Task: estimate the PBEsol + defect scattering theory result for the Ge(Ni) defect in NiSi (space group No. 62) (remark: not checked against measurements).
Answer: Δρ0,avg/c in the dilute limit 19.1 μΩ cm per at.%

Task: estimate the RPBE + defect scattering theory result for Mo on Al's site in Al8Mo3 (space group C2/m) (the 4i Al site whose nearest neighbor is Al at 2.65 Å, cell with β = 101°) (remark: not checked against measurements; only the initial slope, as a whole at.% may add far less; may not be converged with the cell's size).
Answer: Δρ0,avg/c in the dilute limit 6840 μΩ cm per at.%

Q: What does r2SCAN + defect scattering theory give for the Zn(Al) defect in AlNi (space group No. 221) (remark: not checked against measurements)?
A: The specific residual resistivity (dilute limit) is 0.409 μΩ cm per at.%.

Q: What does LAK + defect scattering theory give for the Zr(i) defect in Si2Zr (space group No. 63) (remark: not checked against measurements; a host atom left its site as it relaxed)?
A: The Δρ0,avg/c in the dilute limit is 67.9 μΩ cm per at.%.

Q: What does PBEsol + defect scattering theory give for off-center P_Ta in Si2Ta (space group No. 180) (remark: not checked against measurements)?
A: The Δρ0,avg/c in the dilute limit is 55.9 μΩ cm per at.%.

Task: estimate the RPBE + defect scattering theory result for the Mg(Ru) defect in AlRu (space group No. 221) (remark: not checked against measurements).
Answer: specific residual resistivity (dilute limit) 6.88 μΩ cm per at.%

Q: What does LAK + defect scattering theory give for the N(i) defect in Mo3Si (space group No. 223) (remark: not checked against measurements)?
A: The specific residual resistivity (dilute limit) is 15.6 μΩ cm per at.%.

Q: What does LAK + defect scattering theory give for the P(i) defect in CoSi (space group No. 198) (remark: not checked against measurements; only the initial slope, as a whole at.% may add far less; may not be converged with the cell's size; a host atom left its site as it relaxed)?
A: The specific residual resistivity (dilute limit) is 2540 μΩ cm per at.%.

Q: What does RPBE + defect scattering theory give for the Al(Zr) defect in Al3Zr4 (space group No. 191) (2d Wyckoff site of Zr) (remark: not checked against measurements)?
A: The Δρ0,avg/c in the dilute limit is 20.3 μΩ cm per at.%.

Task: estimate the RPBE + defect scattering theory result for interstitial Cl in Ru (space group P63/mmc).
Answer: Δρ0,avg/c in the dilute limit 9.17 μΩ cm per at.%

Q: What does RPBE + defect scattering theory give for the Pt(Al) defect in Al2Pt (space group No. 225) (remark: not checked against measurements; spin-orbit coupling would change it)?
A: The specific residual resistivity (dilute limit) is 7.35 μΩ cm per at.%.

Task: estimate the LAK + defect scattering theory result for the Si(Ti) defect in Si3Ti5 (space group No. 193) (4d Wyckoff site of Ti) (remark: not checked against measurements; only the initial slope, as a whole at.% may add far less).
Answer: Δρ0,avg/c in the dilute limit 81.3 μΩ cm per at.%